First-principles data

Ge2 Si4 Ta1 Ti2 [No. 5] by OFR2 (remark: doubtful: it includes the strain energy of another functional's geometry) → formation energy referenced to the C222 phases of Ti2TaGe6 and Ti2TaSi6 14.64 meV/atom